Calculated properties

Crystal & Symmetry & System & Method & Remark & Result \\
\hline
a-SiO$_2$ slab with a surface OH concentration of 4.1 per nm² & - & reaction (O)2Sn(NMe2)2* + H2O → (O)2Sn(NMe2)(OH)* + HNMe2 (co-reactant's ligand exchange; following O-H* + Sn(NMe2)4 → O-Sn(NMe2)3* + HNMe2 and then O-H* + O-Sn(NMe2)3* → (O)2Sn(NMe2)2* + HNMe2; the grafted Sn is bonded to two O of the surface), simulation cell of area 1.45 nm² & HSE06-D3(BJ)//r2SCAN+rVV10 with a ωB97M-V cluster correction & not checked against measurements; one patch of a glass that a learned potential made & adsorption energy before reaction (negative if bound) -0.74 eV; reaction energy (from the separated reactants to the separated products) -0.04 eV; reaction energy (from the separated reactants to the adsorbed products, before desorption) -1.53 eV; desorption energy of the gaseous product 1.49 eV \\
amorphous Ga-Zn oxide (Ga:Zn = 1:1) & - & Ga atom (bonded to 4 O; 3.76 Å from the defect) at an O vacancy (charge 0; the missing O was bonded to 1 Ga and 2 Zn; nearest metals Ga at 1.5 Å, Zn at 1.6 Å, Zn at 1.7 Å, Zn at 3.5 Å and Zn at 3.6 Å) & DFT-r2SCAN & not checked against measurements; a learned potential made the glass; with the core hole its sign may differ & initial-state Ga 1s binding-energy shift (relative to its element's mean in the defect-free film) -0.08 eV; initial-state Ga 1s binding-energy shift (relative to the same atom without the defect) -0.07 eV \\
gas-phase dissociative electron attachment e⁻ + Sb(OH)(OiPr)2 → Sb(OiPr)2 + OH⁻ & - & - & r2SCAN-D4//ωB97X-D3(BJ) & not checked against measurements & thermochemical threshold energy at 0 K 2.13 eV \\
zinc-blende GaP & F-43m & S on P's site next to S on P's site, charge +1, spin 1/2, about C2v symmetry, nucleus: P with 4 Ga at 2.36 Å, 5.97 Å from the atom with the most spin, mean of 4 alike & DFT-HSE06 & this charge is never the stable one; the isotropic part lacks core polarization & isotropic ³¹P hyperfine coupling a 38.9 MHz; axial ³¹P hyperfine coupling b (A∥ = a + 2b) 2.30 MHz \\
AlN & - & hafnium substituting for aluminum adjacent to calcium substituting for aluminum, charge 0, atom: Ca with 4 N at 2.19 to 2.23 Å, part of the defect & DFT-r2SCAN & - & Bader charge of Ca (ground state) 1.39 e \\
rhombohedral (R3m) InGaZnO$_4$ in which 4% of the Zn is replaced by W ([W] = 4.9×10²⁰ cm⁻³) & - & Ga–Zn layer-segregated crystal, periodically repeated neutral dopant, fixed undoped r2SCAN cell, 3m-symmetric site, no spin–orbit coupling & TASK on r2SCAN geometries & not checked against measurements & dopant scattering potential for electrons (rms matrix element times cell volume, between states 0.50 Å⁻¹ apart and 0.80 eV from the band edge) 87 eV Å³ \\
N_O near the SiO$_2$/Al$_{0.25}$Ga$_{0.75}$N polar-face interfaces & - & amorphous SiO$_2$ on Al$_{0.25}$Ga$_{0.75}$N(0001) (metal polarity), interface 1, 2.2 Å into the SiO$_2$, Si coordination 2 & TASK & one site in one model; one charge is only metastable; includes a wider rearrangement of the stack; the same calculation in HSE06 missed its lab check & transition level above valence band of Al0.25Ga0.75N (-1/-2) 4.56 eV \\
reaction in which H$_2$O$_2$ in water oxidizes the indium–phosphorus bond of the InP model cluster In(OH)$_2$(H$_2$O)-PH$_2$ & - & no extra waters treated explicitly, 1 molar etchant, oxidation in multiple steps & DLPNO-CCSD(T)/CBS//B3LYP-D4 plus ωB97M-V/SMD solvation & this method missed its lab check; includes the metal's uptake of water; the metal may hold too few waters & Gibbs energy of the reactant complex relative to the separated reactants (25 °C) 9.0 kJ/mol; Gibbs energy of the first transition state relative to the separated reactants (2 H transfers, 25 °C) 114.6 kJ/mol; Gibbs energy of the first intermediate relative to the separated reactants (with the bond whole and no new group other than water on the metal, 25 °C) 45.5 kJ/mol; Gibbs energy of the second transition state relative to the separated reactants (In-O forms and H transfer, 25 °C) 85.6 kJ/mol; Gibbs energy of the second intermediate relative to the separated reactants (with the bond whole and a new group other than water on the metal, 25 °C) 40.5 kJ/mol; Gibbs energy of the third transition state relative to the separated reactants (P-O forms, In-P breaks, O-O breaks and H transfer, 25 °C) 107.6 kJ/mol \\
reaction Ru(C2H5)Cp(CO)2* → Ru(C2H5)Cp(CO)* + CO* on Ru(0001) precovered with 10.1 O per nm² & - & A = 1.59 nm² & optB88-vdW//rev-vdW-DF2 & the same calculation in rev-vdW-DF2 missed its lab check on clean surfaces' barriers & activation barrier from the adsorbed reactant 0.11 eV; energy of the transition state less that on the clean surface, both relative to the gas 1.48 eV \\
the gas-phase protolysis MoO2Cl2 + HBr → MoO2BrCl + HCl & - & - & PW6B95-D3(BJ)//ωB97X-D3(BJ) & the same calculation in ωB97M-V missed its lab check on activation energies & activation enthalpy at 298 K (from separated reactants, singlet path) 48.8 kJ/mol \\
otherwise H-terminated 3C-SiC(001)-(2×1) surface & - & reaction SiF4(g) → SiF3* + F* (dissociative adsorption) at the two atoms of one dimer (bare Si and bare Si), surface supercell of 1.52 nm² & r2SCAN+rVV10 & this method missed its lab check on barriers & activation barrier (from the adsorbed state) 0.11 eV; transition-state energy (relative to the separated reactants) -0.21 eV; reverse barrier 2.63 eV; overall barrier (largest rise from any state to a later one) 0.11 eV \\
V_N near the interfaces of Si$_3$N$_4$ on polar-terminated Al$_{0.25}$Ga$_{0.75}$N & - & 5.9 Å into the Al0.25Ga0.75N from interface 2, the N face, (000-1), of Al0.25Ga0.75N against Si3N4, total charge +1, reaction: the N vacancy + H2 → 2 H on its cations & r2SCAN + harmonic transition-state theory & one path at one site in one model; only H's modes are counted, with one too many at the saddle; no tunnelling; not checked against measurements & kinetic isotope effect on the reverse rate, hydrogen over deuterium (at 125 °C) 0.6; kinetic isotope effect on the reverse rate, hydrogen over deuterium (at 400 °C) 0.7 \\
amorphous In-Zn oxide (In:Zn = 1:1) & - & Zn atom (bonded to 3 O; to 4 O without the defect; 3.10 Å from the defect) at an O vacancy holding one H (charge -1; as H on metal; the missing O was bonded to 3 In; nearest metals In at 2.1 Å, In at 2.2 Å, In at 2.3 Å, Zn at 3.1 Å and Zn at 3.2 Å) & LAK on r2SCAN geometries & such values missed their lab check; a learned potential made the glass; it may ionize in a larger cell; metals trap two of the electrons, and in HSE06 such forms are almost never as stable as charge +1 & quadrupole coupling C_Q of ⁶⁷Zn 12.5 MHz \\
gas-phase TS for protolytic formation of GeClF$_3$ from GeCl$_2$F$_2$ and HF with release of HCl & - & on the singlet surface & ωB97X-D3(BJ) & - & Ge-Cl distance (breaking bond) 2.41 Å; Ge-Cl Mayer bond order (breaking bond) 0.62; H-F distance (breaking bond) 1.14 Å; H-F Mayer bond order (breaking bond) 0.47; Ge-F distance (forming bond) 1.92 Å; Ge-F Mayer bond order (forming bond) 0.56 \\
amorphous In-Ga oxide (In:Ga = 2:1) & - & O atom (bonded to 1 In and 3 Ga at 1.95 to 2.38 Å), defect-free, quenched sample 8 & HSE06 on r2SCAN geometries & such values missed their lab check; a learned potential made the glass & quadrupole coupling C_Q of ¹⁷O -2.28 MHz \\
complex of Rh(C$_2$H$_5$)$_3$ with Zn(C$_2$H$_5$)Cl formed when Rh(C$_2$H$_5$)$_2$Cl and Zn(C$_2$H$_5$)$_2$ exchange ligands in the gas phase & - & spin multiplicity 1 & PW6B95-D3(BJ)//ωB97X-D3(BJ) & not checked against measurements & enthalpy at 298 K relative to the separated reactants -148.0 kJ/mol \\